DFT results

* BaOs₂P₂ (space group I4/mmm), r2SCAN structure: r2SCAN + Boltzmann transport with a constant mean free path (remark: this method missed its lab check; so anisotropic that a polycrystal's value can lie far from the mean) apparent Hall density at T = 295 K based on the magnitude of the average RH 2.98 ×10²² cm⁻³, Hall mobility per nm of mean free path at 295 K 0.892 cm²/Vs
* Al on Hf's site in a stack of monoclinic HfO₂(001) between Ti₃AlC(001) electrodes, 2.8 Å from the electrode's outer plane at interface 1, at a site bonded to 6 O, 7.5×10¹³ per cm²: HSE06 (remark: one site in one model; run without spin) electrons donated by the defect to the electrode (Bader) -0.11, net atomic charge of Al from Bader analysis 2.57 e
* beta-Si3N4 (space group P63/m), Pt on Si's site: r2SCAN with HSE06 band edges (remark: spin-orbit coupling matters here, and is left out; less sure for a partly filled d or f shell; an unsure finite-size correction; the host's gap may be too narrow) (3-/4-) CTL above the VBM 4.37 eV, (3-/4-) CTL below the CBM 1.39 eV
* reaction Ru(cyclo[CH2CHCHCHCHCH])(PhEt)* → Ru(PhEt)* + cyclo[CH2CHCHCHCHCH]* on Ru(10-15), PhEt: ethylbenzene: RPBE//rev-vdW-DF2 (remark: the barrier may be far too high, as the path may not begin at the reactant's lowest pose; no saddle, as the path falls straight to the products) peak energy of the proposed reaction pathway with respect to the adsorbed reactant 0.25 eV
* reaction Co(EtCp)2* → Co(EtCp)* + (EtCp)* on Si-terminated CoSi2(111): r2SCAN+rVV10//rev-vdW-DF2 (remark: this method puts whole depositions too far uphill) ΔE of reaction with adsorbates at infinite separation -1.60 eV
* initially bare NiSi(010), in the setting Pnma, whose b is the shortest axis, after adsorbing 14.2 Br per nm², 1.13 nm² cell: r2SCAN+rVV10 (remark: a rebuilt layer, which a real surface needn't reach; from a provisional projection; the starting surface has a lower form) mean ICOHP of the intact Ni–Si back bonds before modification, for surface Ni bonded to 1 Br of the added atoms -2.10 eV, back-bond strength as mean ICOHP after modification, intact Ni–Si bonds of surface Ni bonded to 1 added Br -2.37 eV
* α-quartz SiO2 (space group P3221), F on O's site next to Hf on Si's site, charge -1: r²SCAN (remark: such values missed their lab check) O 1s EB(defective) − EB(pristine) in the initial-state picture for an atom 3.3 Å from the defect centre -0.67 eV, O 1s core-electron binding energy shift ΔCEBE referenced to defect-free bulk (initial-state model, mean of 2 atoms at a distance of 3.4 Å from the defect centre) -0.82 eV, Si 2p EB(defective) − EB(pristine) in the initial-state picture for an atom 3.4 Å from the defect centre -0.70 eV, O 1s binding energy shift from the defect-free crystal in the initial-state approximation, for one atom 3.5 Å from the defect centre (lower value of 2 site types at this distance) -1.34 eV, O 1s BE shift vs. defect-free bulk in the initial-state approximation (single atom 3.5 Å from the defect centre, higher-valued of 2 environments at this distance) -1.19 eV, O 1s EB(defective) − EB(pristine) in the initial-state picture for an atom 3.6 Å from the defect centre -0.85 eV
* gaseous SiH2(OH)2⁺, doublet, cation of: dihydroxysilane: ωB97X-D3(BJ) charge on the Si atom from Hirshfeld population analysis (HPA) 0.70 e, q_Hirshfeld of each terminal H on the central Si 0.12 e, Hirshfeld (stockholder) charge on each hydroxo group 0.03 e, Hirshfeld spin on Si 0.23, Hirshfeld spin population per terminal H on the central Si 0.3, sum of the O and H Hirshfeld spin populations in each hydroxo ligand 0.08
* individual molybdenum atom adsorbed on Si(111) whose outermost atoms are each terminated by one fluorine atom: r2SCAN+rVV10 (remark: functionals disagree on its spin; an idealized termination) minimum adatom–Si distance at the TS of the lowest-barrier hop 2.25 Å, elevation above the unadsorbed surface's outermost atom at the activated state of the easiest hop -0.98 Å, net Bader charge at the saddle point of the lowest-energy hopping path 0.31 e, magnitude of the adatom's Hirshfeld spin moment at the transition state of the lowest-barrier hop 1.51 Bohr magnetons
* Ge(110), with one H on each top Ge atom, etch step (*Ge)(*GeH)2GeH + MeOH(g) → (*Ge)(*GeH)2Ge(OCH3) + H2(g) (MeOH replacing H), 1.36 nm² cell: r2SCAN+rVV10 newly formed Ge–O bond distance in the product state 1.81 Å
* hydroxylated m-ZrO₂(1̄11) slab with 4.5 bridge-bonded OH per nm² of surface, surface O atom (bonded to 3 Zr, and to Cl of the adsorbate; 0.8 Å below the adsorbate-free surface's top heavy atom) beside reacted ClF3 (split into ClF (on O) and 2 × F (on Zr)), coverage 0.75 per nm²: r2SCAN+rVV10 (remark: other products may be lower) smallest bonded O–Zr distance 2.31 Å, distance from O to its farthest bonded Zr neighbor 2.45 Å, O–Cl(ads) bond length 1.78 Å
* CuAl₂ (space group I4/mcm), nickel diffusing by the vacancy mechanism, on Al's site, paired with a vacancy of Al: RPBE on r2SCAN geometries (remark: not checked against measurements; activation energies built on it missed their lab check) activation energy for migration within the (001) plane 0.85 eV, upper-bound activation energy for migration in three dimensions 0.88 eV, E_saddle,max (solute hops) − E_min (solute–vacancy pair) 0.85 eV